Compound; Space group; Method; ΔH_f [eV atom⁻¹]
Hf5Cu3; P4/mmm, No. 123; r2SCAN; -0.13
Hg3F2; Fdd2, No. 43; r2SCAN+D4; -1.04
LaNi4Zn8; I4/mmm, No. 139; r2SCAN; -0.27
Sc5Sb4S; I4/mmm, No. 139; r2SCAN; -1.27